Simulation summary

* Bi4S3Te3 in R3m: DFT (LDA) (remark: doubtful: it includes the strain energy of another functional's geometry) heat of formation -0.33 eV atom⁻¹
* Mg2BeCd2HgSe6 in Pm: PET-OMat-S (machine-learned potential) heat of formation -0.75 eV atom⁻¹
* Ta$_2$GeSeTe in P3m1: BEEF-vdW heat of formation -0.26 eV atom⁻¹
* Nb$_4$ReMo in Cmmm: PET-OMat-S (machine-learned potential) heat of formation -0.17 eV atom⁻¹
* Mg2NiSe4 in Imma: BEEF-vdW heat of formation -0.63 eV atom⁻¹
* Cd$_2$Zn$_4$S$_5$Te in P3: PET-OMAD-S (machine-learned potential) heat of formation -0.68 eV atom⁻¹
* ZrMg$_2$Ga in I4/mmm: DFT-r2SCAN heat of formation -0.12 eV atom⁻¹
* Ti$_4$IrAu in P4/mmm: vdW-DF-cx (remark: doubtful: it includes the strain energy of another functional's geometry) heat of formation -0.54 eV atom⁻¹
* Ta3CoPd2Ge3 in Amm2: DFT-r2SCAN heat of formation -0.32 eV atom⁻¹
* Au$_2$In in P6$_3$/mmc: DFT (LDA) heat of formation -0.13 eV atom⁻¹
* HoSH in P$\bar{6}$m2: BEEF-vdW heat of formation -1.33 eV atom⁻¹
* MgMn3SeSTe2 in Cm, monoclinic: MACE-MPA-0 (machine-learned potential) heat of formation -0.52 eV atom⁻¹